Computed values

Formula	Symmetry	Theory	Electron band mass [m_0]
In₃SbTe₆	#11	r2SCAN+rVV10	0.24
PtRbCsH₂	#160	r2SCAN+rVV10	0.75